[DFT-LDA] Na4Ta3NbO12 (Im-3m): energy of formation = -2.9 eV per atom
[PET-OMat-S (machine-learned potential)] tetragonal Cs3RbTe2 (#115): energy of formation = -1.0 eV per atom
[r2SCAN+SOC] monoclinic PdAlTe4 (#12) (remark: doubtful: it includes the strain energy of another functional's geometry): energy of formation = -0.3 eV per atom
[r²SCAN] orthorhombic Hf3NbC4 (#65): energy of formation = -1.0 eV per atom
[TM] orthorhombic NbVIr2O8 (#71) (remark: doubtful: it includes the strain energy of another functional's geometry): energy of formation = -1.7 eV per atom
[HSE] orthorhombic Ga3AlP3Sb (#38): energy of formation = -0.4 eV per atom
[GGA-PBEsol] monoclinic CsClF2 (#12): energy of formation = -1.8 eV per atom
[r²SCAN] monoclinic MgSbSe2I (#12): energy of formation = -0.9 eV per atom
[PET-MAD-S 1.6 (machine-learned potential)] rhombohedral CaCuZnAl (#160): energy of formation = -0.3 eV per atom
[GGA-PBEsol] orthorhombic Li3Nb2VCo3Al3 (#44): energy of formation = -0.3 eV per atom
[GGA-PBEsol] monoclinic Sr3CaHg8 (#8): energy of formation = -0.6 eV per atom
[GGA-PBEsol] rhombohedral BaIn2P2 (#166): energy of formation = -0.6 eV per atom
[DFT-LDA] orthorhombic Mg2Cd3ZnTe6 (#21) (remark: doubtful: it includes the strain energy of another functional's geometry): energy of formation = -0.5 eV per atom
[DFT-LDA] triclinic ZnGaAlSe3Te (#1): energy of formation = -0.6 eV per atom
[r2SCAN+SOC] rhombohedral In2NP (#160): energy of formation = -0.1 eV per atom
[optB86b-vdW] monoclinic Y6Pt3Al2Ga (#5) (remark: doubtful: it includes the strain energy of another functional's geometry): energy of formation = -0.9 eV per atom